First-principles data

r²SCAN gives the body-centered cubic Mo(111) surface (thickness t = 4.5 Å) a work function Φ of 3.90 eV. Measurements on it find a work function of 4.55 eV (bcc, single crystal, (111) face).
GGA-PBE predicts that the Cu2Pd5(100) surface (C2/m) (thickness t = 5.5 Å) has a work function Φ of 4.85 eV.